DFT results

compound	symmetry	system	functional	remark	result
orthorhombic NiSi (nickel monosilicide)	Pnma	N interstitial migration, in the fastest direction, along [100], under 1 bar each of NH3 and H2, as if the solution stayed dilute and no compound formed	PBEsol + harmonic transition-state theory on rescaled r²SCAN geometries and vibrations	not checked against measurements; one hop wasn't confirmed by a DFT saddle, so a barrier may be higher; reaching this path from the most stable site may cost more	log10 P (permeability in atoms/m/s, T = 100 °C) -23.7; log10 P (permeability in atoms/m/s, T = 400 °C) -2.9; log10 P (permeability in atoms/m/s, T = 800 °C) 6.9
hexagonal WC (tungsten carbide)	P-6m2	H interstitial migration, no tunneling, in the fastest direction, along [001], under 1 bar of H2, as if the solution stayed dilute and no compound formed	PBEsol + harmonic transition-state theory on rescaled r²SCAN geometries and vibrations	not checked against measurements	log10 P (permeability in atoms/m/s, T = 100 °C) 5.4; log10 P (permeability in atoms/m/s, T = 400 °C) 11.8; log10 P (permeability in atoms/m/s, T = 800 °C) 14.9
cubic AuAl2 (purple plague)	Fm-3m	Cl interstitial migration, under 1 bar each of HCl and H2, as if the solution stayed dilute and no compound formed	PBEsol + harmonic transition-state theory on rescaled r²SCAN geometries and vibrations	not checked against measurements; the barrier differs much at the rougher settings that chose the path; reaching this path from the most stable site may cost more	log10 P (permeability in atoms/m/s, T = 100 °C) -27.7; log10 P (permeability in atoms/m/s, T = 400 °C) -7.5; log10 P (permeability in atoms/m/s, T = 800 °C) 1.9
Pd	Fm-3m	S migration by the interstitial mechanism, under 1 bar of S2, as if the solution stayed dilute and no compound formed	r²SCAN + harmonic transition-state theory	not checked against measurements; run without spin, though r2SCAN would give the crystal moments	log10 P (permeability in atoms/m/s, T = 800 °C) 14.4
cubic Ir (iridium)	Fm-3m	F interstitial migration, under 1 bar of F2, as if the solution stayed dilute and no compound formed	RPBE + harmonic transition-state theory on rescaled r²SCAN geometries and vibrations	not checked against measurements	log10 P (permeability in atoms/m/s, T = 100 °C) -59.9; log10 P (permeability in atoms/m/s, T = 400 °C) -25.0; log10 P (permeability in atoms/m/s, T = 800 °C) -8.8
Mo3Si	Pm-3n	H migration by the interstitial mechanism, no tunneling, under 1 bar of H2, as if the solution stayed dilute and no compound formed	r²SCAN+rVV10 + harmonic transition-state theory on rescaled r²SCAN geometries and vibrations	not checked against measurements	log10 P (permeability in atoms/m/s, T = 100 °C) 0.3; log10 P (permeability in atoms/m/s, T = 400 °C) 8.7; log10 P (permeability in atoms/m/s, T = 800 °C) 12.5
tetragonal CuAl2 (copper dialuminide)	I4/mcm	F interstitial migration, in the fastest direction, along [001], under 1 bar each of HF and H2, as if the solution stayed dilute and no compound formed	r²SCAN+rVV10 + harmonic transition-state theory on rescaled r²SCAN geometries and vibrations	not checked against measurements; beyond the dilute limit, so only a formal value	log10 P (permeability in atoms/m/s, T = 100 °C) 20.3; log10 P (permeability in atoms/m/s, T = 400 °C) 19.2
trigonal Ta2N (ditantalum nitride)	P-31m	O interstitial migration, in the fastest direction, within the (001) plane, under 1 bar each of H2O and H2, as if the solution stayed dilute and no compound formed	r²SCAN + harmonic transition-state theory	not checked against measurements	log10 P (permeability in atoms/m/s, T = 100 °C) -4.1; log10 P (permeability in atoms/m/s, T = 400 °C) 6.5; log10 P (permeability in atoms/m/s, T = 800 °C) 11.6
trigonal Al3Ni2	P-3m1	O interstitial migration, in the fastest direction, within the (001) plane, under 1 bar of O2, as if the solution stayed dilute and no compound formed	RPBE + harmonic transition-state theory on rescaled r²SCAN geometries and vibrations	not checked against measurements; a lower path may have been missed; reaching this path from the most stable site may cost more; beyond the dilute limit, so only a formal value	log10 P (permeability in atoms/m/s, T = 100 °C) 34.6; log10 P (permeability in atoms/m/s, T = 400 °C) 26.9; log10 P (permeability in atoms/m/s, T = 800 °C) 23.4
NiAl	Pm-3m	O migration by the interstitial mechanism, under 1 bar of O2, as if the solution stayed dilute and no compound formed	r²SCAN+rVV10 + harmonic transition-state theory on rescaled r²SCAN geometries and vibrations	not checked against measurements; rough, as the barrier is comparable to kT; beyond the dilute limit, so only a formal value	log10 P (permeability in atoms/m/s, T = 100 °C) 25.3; log10 P (permeability in atoms/m/s, T = 400 °C) 21.9; log10 P (permeability in atoms/m/s, T = 800 °C) 20.3
cubic ZrN (zirconium nitride)	Fm-3m	C interstitial migration, at rest C takes a site of N and pushes that atom out, under 1 bar each of CH4 and H2, as if the solution stayed dilute and no compound formed	r²SCAN + harmonic transition-state theory	not checked against measurements	log10 P (permeability in atoms/m/s, T = 100 °C) -68.5; log10 P (permeability in atoms/m/s, T = 400 °C) -25.5; log10 P (permeability in atoms/m/s, T = 800 °C) -5.4
Ti	P63/mmc	O migration by the interstitial mechanism, in the fastest direction, nearly isotropic, under 1 bar of O2, as if the solution stayed dilute and no compound formed	RPBE + harmonic transition-state theory on rescaled r²SCAN geometries and vibrations	the same calculation in r2SCAN missed its lab check on diffusivities; beyond the dilute limit, so only a formal value	log10 P (permeability in atoms/m/s, T = 100 °C) 60.4; log10 P (permeability in atoms/m/s, T = 400 °C) 41.5; log10 P (permeability in atoms/m/s, T = 800 °C) 32.8